Computed values

[r²SCAN] tetragonal GaTm₂As₂ in P4/nmm: formation energy = -1.28 eV atom⁻¹
[r²SCAN] rhombohedral W₄AlLiSi₇N₁₆ in R3m: formation energy = -1.12 eV atom⁻¹
[r2SCAN+rVV10] tetragonal OsK₂O₂F₄ in I4/mmm: formation energy = -2.23 eV atom⁻¹
[HSE06] cubic IrNbSi in F4̄3m: formation energy = -0.93 eV atom⁻¹